{"formula": "InGaZnO4", "sg": "P2/m", "case": "Al on Ga's site next to F on O's site, Ga and Zn ordered in rows, charge +1, on the O site with 1 Ga at 1.94 Å and 3 In at 2.21 to 2.23 Å", "xc": "r²SCAN", "remark": "such values missed their lab check, which had only other elements", "initial-state In 3d binding-energy shift from the perfect crystal (mean over 3 atoms 3.1 Å from the defect's centre) [eV]": 0.55, "initial-state Ga 2p binding-energy shift from the perfect crystal (one atom 3.4 Å from the defect's centre) [eV]": 0.27, "initial-state Ga 2p binding-energy shift from the perfect crystal (one atom 3.8 Å from the defect's centre) [eV]": 0.39, "initial-state Zn 2p binding-energy shift from the perfect crystal (mean over 2 atoms 3.9 Å from the defect's centre) [eV]": 0.38}